* amorphous In-Ga-O with In:Ga = 3:1, In atom (bonded to 6 O; 3.72 Å from the defect) at an O vacancy holding two H (charge +2; as one H on metal and a hydroxyl; the missing O was bonded to 3 In and 1 Ga; nearest metals In at 2.1 Å, Ga at 2.2 Å, In at 2.2 Å, In at 2.5 Å and In at 3.4 Å): HSE06 on r²SCAN geometries (remark: such values missed their lab check, which had only other elements; a learned potential made the glass) quadrupole coupling C_Q of ¹¹⁵In 175 MHz
* cubic Al-Sc compound Al3Sc (Pm-3m, #221), AuCu₃-type structure, shear strain on (111) in [-1-12], with all other stresses allowed to relax: r2SCAN (remark: past the first instability in r2SCAN) strain energy (at 21% shear strain) 154.6 meV/atom, strain energy (at 24.5% shear strain) 197.6 meV/atom, strain energy (at 28% shear strain) 242.7 meV/atom, strain energy (at 31.5% shear strain) 289.3 meV/atom, strain energy (at 35% shear strain) 335.8 meV/atom
* splitting of adsorbed H2 into 2 hydrogen adatoms on the (211) surface of rhodium precovered with 2.2 ethylcyclopentadienyl ligands per square nanometer, 1.78 nm² surface supercell: optB88-vdW//rev-vdW-DF2 (remark: the same calculation in rev-vdW-DF2 missed its lab check on clean surfaces' barriers; it may split as it lands; the layer rearranges into a higher form than its reference, and a lower one may exist; the search may have missed a lower arrangement of the layer) activation barrier from the adsorbed reactant 0.11 eV
* OH-terminated α-cristobalite SiO2(101) with 4.9 OH nm⁻² as single silanols, reaction Al-O-H* + SiMe3(NMe2) → Al-O-SiMe3* + HNMe2 (next cycle's ligand exchange; following O-H* + AlMe3 → O-AlMe2* + CH4 and then O-AlMe2* + H2O → O-AlMe(OH)* + CH4 and then O-AlMe(OH)* + H2O → O-Al(OH)2* + CH4; the grafted Al is bonded to one O and one OH of the surface), 1.63 nm² surface cell: HSE06-D3(BJ)//r²SCAN+rVV10 with a ωB97M-V cluster correction (remark: r2SCAN+rVV10 missed its lab check on barriers; a higher saddle may lie on the way; the barrier may be largely the molecule's release from another site; the saddle covers only a later part of the step; the saddle covers only part of the step; the starting surface has a lower form) reverse barrier (from the adsorbed products) 1.06 eV
* CCHCH2CHCCHCH2CO/Pt(111): rev-vdW-DF2 net Bader charge on the adsorbate -0.20 e, work function change on adsorption (one adsorbate per 1.29 nm²) -1.03 eV, highest harmonic wavenumber of the adsorbate 3030 cm-1
* beta-Si3N4, hafnium incorporated on the silicon sublattice neighboring magnesium incorporated on the silicon sublattice (Hf_Si–Mg_Si), charge -1, spin 1/2, about Cs symmetry, nucleus: Si with 4 N at 1.73 to 1.75 Å, 3.23 Å from the atom with the most spin, mean of 2 alike: DD-PBE0 on HSE06 geometries (remark: the isotropic part lacks core polarization) isotropic ²⁹Si hyperfine coupling a 3.02 MHz, axial ²⁹Si hyperfine coupling b (A∥ = a + 2b) -0.54 MHz
* wz-ZnO with a cation-site Ca concentration of 8.33%, (0001) film, +2% biaxial strain, Zn44Ca4O48 SQS cell, homogeneous polarization switching via the h-BN-like structure: LDA (remark: not checked against measurements) switching barrier 142.4 meV per formula unit, energy of the reversed state relative to the start, with the dopants left in place -0.1 meV per formula unit, spontaneous polarization (half the charge switched along c) 74.0 μC/cm²
* hafnium zirconium oxide HfZrO4 (Pc, #7), silicon incorporated on the hafnium sublattice neighboring an oxygen vacancy (Si_Hf–V_O), O site, 2 Hf + 1 Zr neighbours at a mean 2.11 Å, net moment 1 μB at charge +1 and 0 μB at charge 0, metastable form at charge +1: HSE06 (remark: it has rearranged away from the named sites; one charge is never the lowest (negative U); the host also self-traps holes; such energies were too low in their lab check) vertical emission energy if radiative (hole capture at charge 0) 1.32 eV, vertical photoionization energy (hole release from charge +1) 4.23 eV